CHOH(ads) on C₆H₆-precovered Mo(321) with a C₆H₆ areal density of 1.2 × 10^14 cm⁻² (lateral cell area: 1.67 nm²) was studied in rev-vdW-DF2, where its shortest bond from adsorbate C to surface Mo equals 2.10 Å, its shortest bond from adsorbate O to surface Mo equals 2.30 Å, its C-H bond length within the adsorbate equals 1.10 Å, its C-O bond length within the adsorbate equals 1.45 Å and its O-H bond length within the adsorbate equals 0.99 Å.